Calculated properties

r²SCAN+rVV10 gives monoclinic SiSeS (P2$_1$/c, No. 14) a conduction-band effective mass of 0.85 m₀.